Simulation summary

Formula	Functional	Remark	Common logarithm of the desorption rate coefficient k_des in s⁻¹ at 200 °C	Common logarithm of the desorption rate coefficient k_des in s⁻¹ at 300 °C	Common logarithm of the desorption rate coefficient k_des in s⁻¹ at 400 °C
MoOF₄ on the (110) surface of molybdenum	detailed balance with unit sticking on RPBE//rev-vdW-DF2	the same calculation in rev-vdW-DF2 missed its lab check on binding energies	-3.1	0.5	3.0
surface-bound Co(CO)₃(NO) on silicon-terminated CoSi₂(111)	detailed balance with unit sticking on optB88-vdW//rev-vdW-DF2	the same calculation in rev-vdW-DF2 missed its lab check on binding energies	11.9	12.6	13.1
cyclo-C(CH₃)CH₂CH₂CH₂CH adsorbed on the Al/Sc-terminated Al₃Sc(111) surface	detailed balance with unit sticking on optB88-vdW//rev-vdW-DF2	the same calculation in rev-vdW-DF2 missed its lab check on binding energies	9.5	10.6	11.5
AlH3(N(CH3)3) adsorbed on Al/Rh-terminated RhAl(110)	detailed balance with unit sticking on RPBE//rev-vdW-DF2	the same calculation in rev-vdW-DF2 missed its lab check on binding energies	-6.0	-2.0	0.8
HCHO on the (10-15) surface of ruthenium	detailed balance with unit sticking on RPBE//rev-vdW-DF2	the same calculation in rev-vdW-DF2 missed its lab check on binding energies	4.5	6.6	8.0
MoOI* on the Si-terminated hexagonal MoSi₂(10-11) surface	detailed balance with unit sticking on r2SCAN+rVV10//rev-vdW-DF2	the same calculation in rev-vdW-DF2 missed its lab check on binding energies	-39.2	-29.0	-21.9
Si3H8 adsorbed on Ni/Si-terminated NiSi(111)	detailed balance with unit sticking on r2SCAN+rVV10//rev-vdW-DF2	the same calculation in rev-vdW-DF2 missed its lab check on binding energies; some starts fell apart, so it may be short-lived	10.2	11.3	12.0
cyclo[CH2CH2CH2CH2CH2CH2CHCH] adsorbed on Rh(211)	detailed balance with unit sticking on RPBE//rev-vdW-DF2	the same calculation in rev-vdW-DF2 missed its lab check on binding energies	9.8	11.1	12.1